Calculated properties

monoclinic HfO2, interstitial Co, charge -1, atom: Hf with 7 O at 2.04 to 2.35 Å and 1 Co at 2.57 Å, 2.6 Å from the defect by r2SCAN ΔSCF (remark: such values missed their lab check, which had only other elements; the frozen core may make Hf's shifts 10 to 20% too large) => initial-state component of the hafnium 4f XPS chemical shift, referenced to the defect-free host -0.62 eV
h-BN (#194), B-on-N antisite defect adjacent to N-site C, at the measured lattice, charge -1, atom: B with 3 B at 1.57 to 1.60 Å, part of the defect by r2SCAN ΔSCF (remark: such values missed their lab check, which had only other elements) => B 1s XPS chemical shift relative to the defect-free host -5.56 eV, initial-state component of the boron 1s XPS chemical shift, referenced to the defect-free host -4.52 eV, screening contribution to the B 1s binding-energy shift with respect to the pristine crystal -1.04 eV
diffusion of the substitutional Cr–Ni-vacancy pair along the Σ3 (111)[1-10] STGB of CsCl-type NiAl by RPBE (remark: not checked against measurements; a path might leave an antisite behind; a lower path may exist) => ΔE_m ([1-10]) 2.27 eV, ΔE_m ([11-2]) 2.27 eV, lowest-direction migration energy relative to bulk -0.21 eV, migration barrier in the easiest direction minus the bulk's, plus the segregation energy -0.66 eV
ordered Hf0.5Zr0.5O2 (#7), Zr-site La adjacent to Hf-site W, polar orthorhombic phase, Hf and Zr in alternate (001) planes, charge -3, spin 1, about C1 symmetry, nucleus: O with 2 Zr at 2.14 to 2.22 Å, 1 W at 2.21 Å and 1 Hf at 2.24 Å, 2.21 Å from the atom with the most spin by DD-PBE0 on HSE06 geometries => isotropic ¹⁷O hyperfine constant A_iso -3.60 MHz, anisotropic ¹⁷O hyperfine coupling constant b (A∥ = a + 2b) 2.08 MHz, ¹⁷O quadrupolar coupling constant C_Q 1.32 MHz, atomic spin population (Voronoi partitioning) 0.073 electrons